Simulation summary

r2SCAN+rVV10 gives initially pristine wurtzite ZnO(10-10) with HCl adsorbed at 0.7 nm⁻² (simulation cell with a 1.34 nm² cross-section parallel to the surface) a Bader charge state (average net charge) of newly added Cl attached to 2 Zn of -0.63 e and a r(Cl-Zn), average bond length for added Cl atoms bonded to 2 Zn of 2.376 Å. rev-vdW-DF2//r2SCAN+rVV10 gives HfI4 adsorbed on a full inhibitor layer of bis(dimethylamino)dimethylsilane (bound by SiMe2(NMe2)2 + H* → SiC4H12N* + C2H7N; 1.7 per nm²) on a-HfO<sub>2</sub> (6.7 OH/nm²) (cell footprint 1.19 nm²) (remark: not checked against measurements; one patch of a glass that a learned potential made) an energy of molecular adsorption, with negative values meaning bound of -0.51 eV. transition-state theory on HSE06-D3(BJ)//r2SCAN+rVV10 gives the reaction Cl* + H* → HCl(g) (recombinative desorption) at the two atoms of one dimer (Ge-Cl and Ge-H) on otherwise H-covered Si(001)-2×1, with its top two layers of Ge (2.36 nm² cell) (remark: r2SCAN+rVV10 missed its lab check on barriers; the products lie above the transition state) a log₁₀ of the first-order rate constant for barrier crossing at 400 °C, in s⁻¹ of -0.1, a log₁₀ of the first-order rate constant for barrier crossing at 600 °C, in s⁻¹ of 3.0, a log₁₀ of the first-order rate constant for barrier crossing at 800 °C, in s⁻¹ of 4.9 and a log₁₀ of the first-order rate constant for barrier crossing at 1000 °C, in s⁻¹ of 6.2. rev-vdW-DF2 gives Mo(N(CH3)2)4 adsorbed on Mo(111) a shortest Mo(adsorbate)–Mo(surface) bond length of 2.83 Å, a shortest N-Mo distance (adsorbate N, surface Mo) of 2.09 Å, a shortest C-Mo distance (adsorbate C, surface Mo) of 2.49 Å, a shortest H-Mo distance (adsorbate H, surface Mo) of 2.05 Å, a longest molybdenum-nitrogen bond length in the adsorbate of 2.33 Å and a longest carbon-nitrogen bond length in the adsorbate of 1.48 Å. PBEsol on rescaled r2SCAN geometries predicts that a free-standing 0.62 nm thick (111) film of NiSi2 (Fm-3m) (6 atomic layers, both faces Si-terminated and cut 0.78 Å above the next Ni layer, with 8 Cl atoms/nm² adsorbed in an ordered layer on the top face, 300 K, current along [1-21]) (remark: not checked against measurements) has a width-normalized ballistic conductance of 5.56 G₀/nm, a ballistic Landauer conductance per cross-sectional area G/A of 0.693 ×10¹⁵ S/m², a ratio of ballistic conductance per cross-sectional area to that of the bulk of 1.14 and a σ/σ<sub>bulk</sub> (same constant τ) of 1.08. LAK + Boltzmann transport predicts that P21/m AuAl(010) with a flat, clean surface (160 Å² surface cell, cell with β = 92°) (remark: the same calculation in r2SCAN missed its lab check on pure metals) has a drift-momentum loss fraction 1 − p on electron scattering (specular = 0) of 0.234, a resistivity size-effect coefficient per surface, Δρ × t, thick-film limit, average over current directions of 4.78 μΩ cm nm, a surface-scattering contribution to the resistivity–thickness product per surface, thick-film limit, current along [100] of 7.07 μΩ cm nm, an added resistivity times thickness per surface of a thick film (current perpendicular to [100]) of 2.52 μΩ cm nm, a pre-relaxation diffuseness 1 - p of electron scattering (0 if perfectly specular) of 0.229 and a surface-scattering contribution to the resistivity–thickness product per surface, thick-film limit, for fully diffuse scattering (p = 0) of 20.40 μΩ cm nm. r²SCAN predicts that an O atom (bonded to 3 In and 1 Zn; 3.10 Å from the defect) at interstitial H (charge -1; as H on metal; nearest metals In at 1.9 Å, In at 2.2 Å, In at 2.5 Å, In at 2.6 Å and Zn at 3.2 Å) in amorphous In-Ga-Zn oxide (In:Ga:Zn = 4:1:1) (remark: not checked against measurements; a learned potential made the glass; usually not the lowest form at this charge; includes a lasting rearrangement of the glass; without the cell's charged background, about 0.2 eV higher per unit of positive charge; with the core hole its sign may differ) has an initial-state contribution to the O 1s binding energy shift from the average over O atoms in the defect-free film of 0.13 eV and an initial-state O 1s core-level binding energy shift relative to the same atom in the defect-free structure of 0.07 eV. PBEsol on HSE06 geometries gives the model's only Hf atom bonded to four O and one N in the amorphous HfO2 in a stack of HfO<sub>2</sub> film on the GaN(0001) substrate (remark: atoms' shifts narrowly missed their lab check; one small model of the interface; the frozen core made Hf's shifts 21% too large in test molecules) an initial-state ΔE<sub>B</sub>(Hf 4f) relative to the mean E<sub>B</sub> inside amorphous HfO<sub>2</sub> of 0.53 eV. PBEsol on HSE06 geometries gives Al on Si's site next to As on Si's site in alpha-quartz SiO2 (P3221) (charge +1, spin 1/2, about C1 symmetry) (remark: HSE06, which gave the structure, may spread the hole too far) a spin population summed over all Al atoms of -0.01 electrons, a spin population summed over all As atoms of 0.00 electrons, a spin population summed over all O atoms of 1.02 electrons and a spin population summed over all Si atoms of -0.01 electrons. r2SCAN with half a core hole predicts that an O atom (neighbours Zn at 1.91 Å (which has 4 O), Zn at 1.92 Å (4 O), Zn at 1.97 Å (4 O), Zn at 2.08 Å (4 O)) in amorphous phase of InGaZnO<sub>4</sub> (270 K/ps quench) (melt-quench model no. 2, without defects, 1 eV smearing, energy calibration from the experimental ZnO peak position) (remark: such values missed their lab check; a learned potential made the glass) has a leading-edge position of the O K-edge XAS at σ<sub>abs</sub> = 0.25 Mb of 532.15 eV, an O K-edge XAS centroid (528–548 eV) of 538.80 eV, an O K-edge XAS peak position (1st of 3 peaks) of 535.1 eV, an energy of the 2nd of 3 maxima in the oxygen K-edge X-ray absorption spectrum of 537.9 eV and an energy position of peak 3 of 3 in the O K-edge absorption spectrum of 545.4 eV. r2SCAN+rVV10 predicts that polar orthorhombic (Pca21) Hf0.5Zr0.5O2 with Gd on 3.12% of the cation sites and Ta on 3.12% of the cation sites (stress-free, one quasi-random Hf15Zr15GdTaO64 cell) (remark: not checked against measurements; 4f levels left out) has a calculated band-gap energy (counting any defect levels) of 4.20 eV. r2SCAN+rVV10 gives the reaction Hf(NMe2)4 → C8H23HfN4* + H* (by C-H scission; Hf(NMe2)4 = tetrakis(dimethylamido)hafnium) on clean CoSi<sub>2</sub>(111) whose top three atomic planes are Si, Co and Si, in that order (cell footprint 1.10 nm²) (remark: this method missed its lab check on barriers) an activation barrier from the adsorbed state of 1.28 eV and an apparent barrier (transition state vs. separated reactants) of -2.61 eV. DLPNO-CCSD(T)/CBS//B3LYP-D4 plus ωB97M-V/SMD solvation gives the aqueous cleavage of the Ge-Ge bond of GeH3-GeH3 (a cluster model of germanium) by F⁻ (3 extra explicit H2O, [etchant] = 1 M, direct route, no adduct) (remark: this method missed its lab check; the change with temperature is unreliable; ωB97M-V's barriers for Ge and SiGe are far above those from measured etch rates) a log10 k (Eyring, per bond, k in s⁻¹, 80 °C, 1 M etchant) of -13.3. r²SCAN predicts that an O atom (neighbours Zn at 1.92 Å (which has 4 O), In at 2.23 Å (6 O), In at 2.24 Å (5 O), In at 2.38 Å (6 O)) in amorphous indium-zinc oxide (1:3 In:Zn) (defect-free, melt-quenched sample 2) (remark: not checked against measurements; a learned potential made the glass) has an initial-state contribution to the O 1s binding energy shift from the average over O atoms in the defect-free film of 0.05 eV. r2SCAN-D4//ωB97X-D3(BJ) gives electron-impact ion-pair formation from gas-phase BCl<sub>3</sub> giving BCl<sub>2</sub>⁺ and Cl⁻ (remark: not checked against measurements) a thermodynamic threshold (T = 0 K) of 8.85 eV. B2GP-PLYP-D3(BJ)//ωB97X-D3(BJ) predicts that gaseous W(NH2)2 (name: diamidotungsten) (remark: not checked against measurements; a ground state's spin is unsure; spin-contaminated) has a vertical electron affinity (VEA) of 0.62 eV. r²SCAN gives an oxygen–vacancy defect pair (O<sub>N</sub>–V<sub>N</sub>) in wurtzite AlN (P6<sub>3</sub>mc) (charge -2, atom: Al with 2 N at 2.09 to 2.11 Å, 3 Al at 2.53 to 2.54 Å and 1 O at 2.59 Å, 1.3 Å from the defect) a QTAIM atomic charge of Al in the ground state of 1.62 e and an Al Bader charge variation ΔQ with respect to the perfect lattice of -0.78 e. optB88-vdW//rev-vdW-DF2 predicts that the reaction Al(CH3CH(CH2)CH3)(Me-amd)* → Al(Me-amd)* + CH3CH(CH2)CH3* on Al-terminated θ-CuAl2(001) (Me-amd: N,N'-dimethylacetamidinate) (remark: this method puts whole depositions too far uphill) has a reaction energy relative to isolated adsorbed species, without coadsorbate interactions of 0.27 eV. transition-state theory on r2SCAN+rVV10 predicts that the reaction O-[C3H9Si]* + MoCl5 → O-MoCl4* + [C3H9Si]Cl at a full inhibitor layer of (dimethylamino)trimethylsilane (bound by SiMe3(NMe2) + H* → SiC3H9* + C2H7N; 2.5 per nm²), less one molecule per cell, on disordered RuO<sub>2</sub> layer on Ru(0001), with 3.8 OH per nm² (a model of ruthenium's native oxide) (A = 1.57 nm², P = 10 Pa) (remark: not checked against measurements; a surface atom is drawn up, over an unknown barrier; an unconfirmed saddle; one patch of a glass that a learned potential made; other bonds change too; with estimated vibrations) has a log10 of the first-order pre-exponential factor for reaction of the adsorbed species in s⁻¹ at 400 °C of 13.2 and a log10 of the forward rate constant from the adsorbed state (s⁻¹) at 400 °C of -3.8. HSE06 + Boltzmann transport with a constant relaxation time predicts that NbOsTe4 (Pmn21) (r2SCAN structure, axes a < b < c) (remark: the same calculation in r2SCAN missed its lab check on Hall coefficients for a constant mean free path; without dispersion, so weakly bound layers or chains may lie too far apart; so anisotropic that a polycrystal's value can lie far from the mean) has an ordinary low-field Hall coefficient R<sub>H</sub> for B ∥ a at 295 K (negative for electrons) of 42.6 ×10⁻¹⁰ m³/C, an ordinary low-field Hall coefficient R<sub>H</sub> for B ∥ b at 295 K (negative for electrons) of 22.5 ×10⁻¹⁰ m³/C, a normal Hall coefficient at 295 K in a weak magnetic field parallel to c (negative for n-type conduction) of 15.2 ×10⁻¹⁰ m³/C and a direction-averaged ordinary low-field Hall coefficient R<sub>H</sub> at 295 K (negative for electrons) of 26.8 ×10⁻¹⁰ m³/C. r2SCAN-D4//PBE0-D3(BJ) predicts that the gas-phase reaction Co(EtCp)2 → Co + [CH3][CH2][C]1[CH][CH][CH]([CH]2[CH][CH][CH][C]2[CH2][CH3])[CH]1 (remark: not checked against measurements; a ground state's spin is unsure) has a reaction enthalpy Δ<sub>r</sub>H at T = 298 K of 482.4 kJ/mol. scalar-relativistic Hartree-Fock gives the Ti–In pair (neutral atoms, isolated) (pair energy minus the sum of the isolated-atom energies, lowest state found) (remark: not checked against measurements) a two-body interaction energy at 2 Å separation of 4.178 eV, a two-body interaction energy at 2.2 Å separation of 1.900 eV and a two-body interaction energy at 2.4 Å separation of 0.795 eV. GGA-PBEsol predicts that the band of the Ge-O stretch of OH bonded to Ge (one mode per cell) at the reacting site after the step H2O(g) → OH* + H* (at the two atoms of one dimer (bare Ge and bare Ge)) on (2×1) Si(001) with H termination everywhere else (cell covering 2.4 square nanometres) (remark: not checked against measurements; the product may have lower forms; rough, from few k-points) has an I<sub>IR</sub> per cell (in-plane, x + y) of 35 km/mol. r2SCAN+rVV10 predicts that polar orthorhombic (Pca21) HfO<sub>2</sub> with Al on 12.5% of the cation sites and compensating vacancies on 3.12% of the O sites (zero stress, single Hf<sub>28</sub>Al<sub>4</sub>O<sub>62</sub> SQS, single domain, axis 1 ∥ long axis, axis 3 ∥ P (fluorite reference)) (remark: not checked against measurements; a more distorted form of the stress-free polar phase is lower; uncertain, as one strain is very soft) has a piezoelectric strain constant d<sub>33</sub> of -5.6 pm/V, a piezoelectric strain constant d<sub>31</sub> of -7.9 pm/V, a piezoelectric strain constant d<sub>32</sub> of -0.8 pm/V, a piezoelectric strain constant d<sub>15</sub> of -4.8 pm/V and a piezoelectric strain constant d<sub>24</sub> of 4.4 pm/V. RPBE predicts that the Al atom adsorbed on the Al termination of CsCl-type RuAl(210) (ideal bulk truncation, energetically most favorable termination) (remark: the same calculation in r2SCAN missed its lab check on pure metals' adatoms; uses lower magnetic states in which it wasn't relaxed) has an activation energy for migration along [001] of 0.60 eV and an activation energy Q for [001] diffusion, formation plus migration, at exact stoichiometry and 300 °C of 0.96 eV. r2SCAN-D4/SMD//B3LYP-D4 gives the aqueous cleavage of the Ga-O bond of Ga(OH)2(H2O)-OSi(OH)3 (a cluster model of a silicate of Ga) by water (hydrolysis in pure H₂O, 3 explicit waters in addition to the reactants) (remark: this method missed its lab check; includes the metal's uptake of water; the metal may hold too few waters; forms with a further bridge, which can be much lower, were left out) a Gibbs free energy of association of the separated reactants into the reactant complex at 25 °C of -27.3 kJ/mol and a G(product complex) − G(separated reactants) at 25 °C of -10.3 kJ/mol. RPBE gives Si on the Sc site at the Σ11 (113)[1-10] symmetric tilt grain boundary in L1_2 Al<sub>3</sub>Sc (area per solute atom of 1.11 nm²) (remark: not checked against measurements) a Rice-Wang change in cleavage work per impurity atom (negative when embrittling), impurity at its minimum-energy site on either cleaved surface of -0.11 eV. HSE predicts that a Si atom (bonded to 4 N at 1.69 to 1.77 Å; 5.4 Å into the amorphous Si3N4 from the interface) in a stack of Si<sub>3</sub>N<sub>4</sub> film on the GaN(1-100) substrate (remark: one small model of the interface) has a ground-state intrinsic atomic orbital (IAO) charge on the silicon atom of 1.47 e. GGA-PBEsol gives the band of the bend of OH bonded to two Al (the highest in wavenumber of 4 such; one mode per cell) at the reacting site after the step O-H* + O-MoF5* → (O)2MoF4* + HF (earlier: MoF6 binds at O-H and loses F as HF) on OH-terminated α-Al<sub>2</sub>O<sub>3</sub>(0001) with 15.3 bridging OH nm⁻² (cell covering 1.4 square nanometres) (remark: such values missed their lab check in r2SCAN+rVV10; the product may have lower forms) a ν̃_harm of 1063 cm-1. RPBE//rev-vdW-DF2 gives Ni<sub>5</sub>P<sub>4</sub> (P6<sub>3</sub>mc) (remark: not checked against measurements) a ΔG<sub>f</sub> at T = 200 °C (harmonic, reference states: solid Ni, black P) of -0.459 eV atom⁻¹, a ΔG<sub>f</sub> at T = 300 °C (harmonic, reference states: solid Ni, black P) of -0.458 eV atom⁻¹ and a ΔG<sub>f</sub> at T = 400 °C (harmonic, reference states: solid Ni, black P) of -0.457 eV atom⁻¹. PBE0-D3(BJ)//ωB97X-D3(BJ) gives the reactant complex of the gas-phase abstraction Ir(EtCp)(cod) + H → Ir(cyclo[C(CHCH3)CHCHCHCH])(cod) + H2 (doublet; cod: 1,5-cyclooctadiene) (remark: not checked against measurements) a ΔH(298 K) relative to separated reactants of -1.2 kJ/mol. r2SCAN+rVV10 predicts that an isolated Cu adatom on Cu(111) with in-surface Au at a concentration of 1/4 ML (remark: the added element's arrangement is assumed) has an adatom–Cu bond length (shortest) at the lowest-barrier diffusion transition state of 2.27 Å, a Δz from the clean surface's topmost atom, at the saddle point of the hop with the lowest activation energy of 1.75 Å, a q<sub>Bader</sub>(TS), lowest-barrier hop of 0.17 e and a size of the adatom's Hirshfeld spin moment at the activated state of the easiest hop of 0.00 μB.